Computed values

At the DFT-r2SCAN level, ZnSi2O5 (space group P21) shows a formation energy of -2.7 eV/atom.